DFT results

## In on Si's site near the interface of SiO2 on Si(001), in the silicon, 3.6 Å away from interface 1
r2SCAN results
remark: one site in one model; the same calculation in HSE06 missed its lab check
0/-1 trap level above the silicon valence band edge: 0.13 eV